Computed values

TaMoSe₄ (Pm, No. 6), nanosheet, 3 layers
functional: r2SCAN+D3(BJ)-ATM+SOC
workfunction: 5.62 eV